Simulation summary

We ran r2SCAN on Ca₂LaAgF₈(101) surface in I4/mmm, tetragonal and found that its surface energy per unit area is 0.61 J/m2.
We ran Boltzmann equation in r²SCAN, with Ba's mass set to 1 on BaW₂O₆ in Cmcm, orthorhombic (temperature: 300, mass of: Ba, mass: 1.0) (remark: without scattering by electrons; metallic, and in good metals electrons carry most of the heat; the lattice part leaves out scattering by electrons, so may be too high) and found that its r2SCAN lattice thermal conductivity κ_lat in the b direction at 300 K from the Boltzmann transport equation with one element's mass altered is 15.14 W/m-K and its c-axis lattice thermal conductivity at 300 K from the Boltzmann transport equation in r2SCAN with the atomic mass of one element altered is 31.80 W/m-K.